The Si<sub>Al</sub> defect in theta-alumina (space group C2/m, no. 12) (charge 0, spin 1/2, on the Al site with 4 O at a mean 1.77 Å, about C1 symmetry, nucleus: O with 1 Si at 1.70 Å and 2 Al at 1.82 to 1.83 Å, 1.7 Å from the atom with the most spin) was studied in HSE06 hybrid DFT (remark: this charge is never the stable one), where its principal ¹⁷O hyperfine value (smallest in size) equals -154 MHz, its principal ¹⁷O hyperfine value (middle in size) equals -156 MHz, its principal ¹⁷O hyperfine value (largest in size) equals -199 MHz and its core-polarization part of the isotropic ¹⁷O hyperfine coupling equals 8.90 MHz.